First-principles data

gas-phase reaction Mg(acac)2(NH3) → Mg(acac)2 + NH3, acac: acetylacetonato by ωB97M-V//PBE0-D3(BJ) (remark: not checked against measurements) -> bond dissociation enthalpy at 298 K 50.8 kJ/mol, Gibbs energy of reaction at 298 K and 1 bar 18 kJ/mol, Gibbs energy of reaction at 500 K and 1 bar -6 kJ/mol, Gibbs energy of reaction at 700 K and 1 bar -30 kJ/mol
gas-phase reaction In(tBu)Cl2 → InCl2 + tBu by ωB97M-V//PBE0-D3(BJ) (remark: not checked against measurements) -> bond dissociation enthalpy at 298 K 219.7 kJ/mol, Gibbs energy of reaction at 298 K and 1 bar 165 kJ/mol, Gibbs energy of reaction at 500 K and 1 bar 127 kJ/mol, Gibbs energy of reaction at 700 K and 1 bar 89 kJ/mol
gas-phase reaction SnF4(NHMe2) → SnF4 + HNMe2 by r2SCAN-D4//PBE0-D3(BJ) (remark: not checked against measurements) -> bond dissociation enthalpy at 298 K 143.0 kJ/mol
gas-phase reaction MgCpH → MgCp + H by r2SCAN-D4//PBE0-D3(BJ) (remark: not checked against measurements) -> bond dissociation enthalpy at 298 K 285.6 kJ/mol
gas-phase reaction InCl2(acac) → InCl(acac) + Cl, acac: acetylacetonato by PBE0-D3(BJ) (remark: not checked against measurements) -> bond dissociation enthalpy at 298 K 383.2 kJ/mol, reaction entropy at 298 K and 1 bar 143 J/(mol K)
gas-phase reaction SiF3(OiPr) → SiF2(OiPr) + F by ωB97M-V//PBE0-D3(BJ) -> bond dissociation enthalpy at 298 K 685.0 kJ/mol, Gibbs energy of reaction at 298 K and 1 bar 641 kJ/mol, Gibbs energy of reaction at 500 K and 1 bar 610 kJ/mol, Gibbs energy of reaction at 700 K and 1 bar 580 kJ/mol
gas-phase reaction PdI2 → PdI + I by ωB97M(2)//PBE0-D3(BJ) (remark: not checked against measurements) -> bond dissociation enthalpy at 298 K 174.3 kJ/mol
the gas-phase reaction NCl2 → NCl + Cl by CCSD(T)//PBE0-D3(BJ) (remark: not checked against measurements) -> bond dissociation enthalpy at 298 K 183.7 kJ/mol
gas-phase reaction GaH2(OMe) → GaH(OMe) + H by r2SCAN-D4//PBE0-D3(BJ) (remark: not checked against measurements) -> bond dissociation enthalpy at 298 K 320.6 kJ/mol
gas-phase reaction Zr(OMe)3(OtBu) → Zr(OMe)3 + OtBu by PBE0-D3(BJ) (remark: not checked against measurements) -> bond dissociation enthalpy at 298 K 460.2 kJ/mol, reaction entropy at 298 K and 1 bar 187 J/(mol K)
the gas-phase reaction WOF4(AsH3) → WOF4 + AsH3 by ωB97M-V//PBE0-D3(BJ) (remark: this method missed its lab check) -> bond dissociation enthalpy at 298 K 33.4 kJ/mol, Gibbs energy of reaction at 298 K and 1 bar -1 kJ/mol, Gibbs energy of reaction at 500 K and 1 bar -27 kJ/mol, Gibbs energy of reaction at 700 K and 1 bar -52 kJ/mol
gas-phase reaction TiCl4(PH3) → TiCl4 + PH3 by PBE0-D3(BJ) (remark: not checked against measurements) -> bond dissociation enthalpy at 298 K 24.1 kJ/mol, reaction entropy at 298 K and 1 bar 135 J/(mol K)
gas-phase reaction HfCp2Cl2 → HfCpCl2 + Cp by CCSD(T)//PBE0-D3(BJ) (remark: not checked against measurements) -> bond dissociation enthalpy at 298 K 390.3 kJ/mol
the gas-phase reaction GaEt3(PH3) → GaEt3 + PH3 by PBE0-D3(BJ) (remark: this method missed its lab check) -> bond dissociation enthalpy at 298 K 38.1 kJ/mol, reaction entropy at 298 K and 1 bar 134 J/(mol K)
the gas-phase reaction AlCl2(Me-amd) → AlCl2 + Me-amd, Me-amd: N,N'-dimethylacetamidinato by PBE0-D3(BJ) (remark: not checked against measurements) -> bond dissociation enthalpy at 298 K 498.4 kJ/mol, reaction entropy at 298 K and 1 bar 186 J/(mol K)
gas-phase reaction PH2(iPr) → PH2 + iPr by r2SCAN-D4//PBE0-D3(BJ) -> bond dissociation enthalpy at 298 K 251.1 kJ/mol
gas-phase reaction SnH3(NCO) → SnH3 + NCO by r2SCAN-D4//PBE0-D3(BJ) (remark: not checked against measurements) -> bond dissociation enthalpy at 298 K 362.7 kJ/mol
gas-phase reaction WO2F2 → WOF2 + O by ωB97M-V//PBE0-D3(BJ) (remark: not checked against measurements) -> bond dissociation enthalpy at 298 K 661.2 kJ/mol, Gibbs energy of reaction at 298 K and 1 bar 617 kJ/mol, Gibbs energy of reaction at 500 K and 1 bar 586 kJ/mol, Gibbs energy of reaction at 700 K and 1 bar 556 kJ/mol
the gas-phase reaction Ge(OH) → Ge + OH by PBE0-D3(BJ) (remark: not checked against measurements) -> bond dissociation enthalpy at 298 K 399.1 kJ/mol, reaction entropy at 298 K and 1 bar 99 J/(mol K)
gas-phase reaction Co(CO)2(NO)(N2) → Co(CO)(NO)(N2) + CO by ωB97M(2)//PBE0-D3(BJ) (remark: this method missed its lab check; the functionals disagree widely; far from the other functionals) -> bond dissociation enthalpy at 298 K 211.5 kJ/mol
gas-phase reaction La(SH)3 → La(SH)2 + SH by r2SCAN-D4//PBE0-D3(BJ) (remark: not checked against measurements) -> bond dissociation enthalpy at 298 K 385.0 kJ/mol
gas-phase reaction Rh(acnac)3 → Rh(acnac)2 + acnac, acnac: 4-methylamino-3-penten-2-onato by r2SCAN-D4//PBE0-D3(BJ) (remark: not checked against measurements) -> bond dissociation enthalpy at 298 K 288.2 kJ/mol
gas-phase reaction SnMe3(OAc) → SnMe3 + OAc by ωB97M-V//PBE0-D3(BJ) (remark: not checked against measurements) -> bond dissociation enthalpy at 298 K 410.8 kJ/mol, Gibbs energy of reaction at 298 K and 1 bar 357 kJ/mol, Gibbs energy of reaction at 500 K and 1 bar 318 kJ/mol, Gibbs energy of reaction at 700 K and 1 bar 280 kJ/mol
gas-phase reaction BCl3(PH3) → BCl3 + PH3 by PBE0-D3(BJ) (remark: this method missed its lab check) -> bond dissociation enthalpy at 298 K 35.3 kJ/mol, reaction entropy at 298 K and 1 bar 146 J/(mol K)
gas-phase reaction Si(OMe)3(OPh) → Si(OMe)3 + OPh by ωB97M-V//PBE0-D3(BJ) (remark: not checked against measurements) -> bond dissociation enthalpy at 298 K 453.5 kJ/mol, Gibbs energy of reaction at 298 K and 1 bar 397 kJ/mol, Gibbs energy of reaction at 500 K and 1 bar 357 kJ/mol, Gibbs energy of reaction at 700 K and 1 bar 317 kJ/mol
gas-phase reaction Ag(NEt2) → Ag + NEt2 by ωB97M-V//PBE0-D3(BJ) (remark: not checked against measurements) -> bond dissociation enthalpy at 298 K 129.3 kJ/mol, Gibbs energy of reaction at 298 K and 1 bar 91 kJ/mol, Gibbs energy of reaction at 500 K and 1 bar 65 kJ/mol, Gibbs energy of reaction at 700 K and 1 bar 39 kJ/mol
gas-phase reaction BCl2(OSiH3) → BCl(OSiH3) + Cl by ωB97M-V//PBE0-D3(BJ) (remark: not checked against measurements) -> bond dissociation enthalpy at 298 K 509.2 kJ/mol, Gibbs energy of reaction at 298 K and 1 bar 466 kJ/mol, Gibbs energy of reaction at 500 K and 1 bar 437 kJ/mol, Gibbs energy of reaction at 700 K and 1 bar 408 kJ/mol
gas-phase reaction GeMe3(OEt) → GeMe3 + OEt by r2SCAN-D4//PBE0-D3(BJ) (remark: not checked against measurements) -> bond dissociation enthalpy at 298 K 364.3 kJ/mol
gas-phase reaction PH2(NiPr2) → PH2 + NiPr2 by ωB97M(2)//PBE0-D3(BJ) (remark: not checked against measurements) -> bond dissociation enthalpy at 298 K 274.3 kJ/mol
the gas-phase reaction TeCl(SMe) → TeCl + SMe by r2SCAN-D4//PBE0-D3(BJ) (remark: not checked against measurements; spin-orbit coupling is treated only roughly) -> bond dissociation enthalpy at 298 K 214.8 kJ/mol
gas-phase reaction Ga(Me-amd)3 → Ga(Me-amd)2 + Me-amd, Me-amd: N,N'-dimethylacetamidinato by ωB97M(2)//PBE0-D3(BJ) (remark: not checked against measurements) -> bond dissociation enthalpy at 298 K 364.2 kJ/mol
gas-phase reaction MoF(OH)4 → Mo(OH)4 + F by ωB97M-V//PBE0-D3(BJ) -> bond dissociation enthalpy at 298 K 443.0 kJ/mol, Gibbs energy of reaction at 298 K and 1 bar 396 kJ/mol, Gibbs energy of reaction at 500 K and 1 bar 365 kJ/mol, Gibbs energy of reaction at 700 K and 1 bar 334 kJ/mol